When NaBaAu (P-62m) is calculated with DFT (PBE), the theoretical band-gap energy is 0.00 eV.
We ran DFT (r2SCAN) on BaSrCeFeO6 (I-4m2) and found that its net magnetization is 0.00 μ_B/atom.
When Sc6Hg2B (P-3m1) is calculated with DFT (r2SCAN), the rigidity modulus is 38 GPa and the E-modulus is 97 GPa.
When CsCl-type OsSi is calculated with DFT (PBE), the density ρ is 14.00 g/cm³, the cohesive energy per atom is 6.81 eV per atom and the D(EF) is 0.15 per eV per atom. In the lab, it shows a density of 13.98 g/cm³ (CsCl type).
When PO2Cl3 (P21) is calculated with r2SCAN+D4, the density ρ is 2.08 g/cm³ and the energy relative to competing phases is 183 meV per atom.
We ran DFT (PBEsol) on ScRe4Si2 (P42/mnm) and found that its average volume per atom is 15.3 Å3/atom.
We ran DFT (r2SCAN) on BaTlAsP6 (P21/m) and found that its formation energy is -0.38 eV per atom.
When Cs2FeCl6 (I4/mmm) is calculated with r2SCAN+rVV10, the largest atomic magnetic moment is 3.49 μB, the net magnetization is 0.18 T, the Fermi-level spin polarization magnitude is 100 % and the ferromagnetic stabilization energy relative to the lowest competing magnetic order is 18 meV per magnetic atom.
We ran DFT (PBE) on Cs4CdNi3F12 (R-3m) and found that its theoretical band-gap energy is 1.50 eV.
When Se (C2/m) is calculated with r2SCAN+D3, the theoretical band-gap energy is 0.60 eV. In the lab, Se (P3121) shows a band gap of 1.8 eV (298 K).
We ran r2SCAN+U on calcite-type FeBO3 (R-3c) and found that its largest atomic magnetic moment is 4.05 μB, its net magnetization is 0.00 T and its ferromagnetic stabilization energy relative to the lowest competing magnetic order is -111 meV per magnetic atom. When FeBO3 (R-3c) is measured, the ordered moment is 4.7 μB (for Fe, 77 K) and the saturation magnetisation is 0.0115 T (300 K, weak ferromagnetic moment).
We ran vdW-DF-cx on MgAl2H8 (P-3m1) and found that its net magnetization is 0.00 μ_B/atom.
We ran DD-r2SCANH with spin-orbit coupling on Cs2ZrF6 (P-3m1) and found that its theoretical band-gap energy is 12.55 eV.
When MnPt2Be (P4/mmm) is calculated with DFT (r2SCAN), the formation energy is -0.78 eV per atom.
We ran DFT (r2SCAN) on CsTaWO6 (Ima2) and found that its net magnetization is 0.00 μ_B/atom.
When CrAl6 (P312) is calculated with DFT (r2SCAN), the average volume per atom is 15.1 Å3/atom.
When Y2CuSe3Br (P3m1) is calculated with r2SCAN+rVV10, the net magnetization is 0.00 μ_B/atom.
When CeNiSi (I41md) is calculated with DFT (r2SCAN), the net magnetization is 0.20 μ_B/atom.
We ran DFT (r2SCAN) on AgAu2Zn (Pmmn) and found that its density ρ is 14.23 g/cm³, its cohesive energy per atom is 2.93 eV per atom and its D(EF) is 0.266 per eV per atom.
We ran DFT (r2SCAN) on SrFe4O7 (P312) and found that its net magnetization is 0.00 μ_B/atom.
We ran DFT (PBE) on PtGeS (P213) and found that its theoretical band-gap energy is 0.92 eV.
When GdNiZnGa3 (Cmcm) is calculated with r2SCAN+rVV10, the density ρ is 8.23 g/cm³, the energy relative to competing phases is 12 meV per atom, the cohesive energy per atom is 3.87 eV per atom and the D(EF) is 0.26 per eV per atom.
We ran DFT (PBE) on Ta3IrB6 (P21/m) (ISPIN = 1) and found that its average volume per atom is 9.9 Å3/atom.
When Cs3AuF6 (C2/m) is calculated with DFT (PBEsol), the average volume per atom is 22.9 Å3/atom.